Calculated properties

Q: What does HSE06+SOC give for hole transport in Ba$_2$TiSe$_2$S$_2$ (I4/mmm)?
A: The S at carrier concentration 1e+18 cm⁻³ and T = 600 K is -47 uV/K, the S at carrier concentration 1e+19 cm⁻³ and T = 600 K is 323 uV/K, the S at carrier concentration 1e+20 cm⁻³ and T = 600 K is 198 uV/K and the S at carrier concentration 1e+21 cm⁻³ and T = 600 K is 112 uV/K.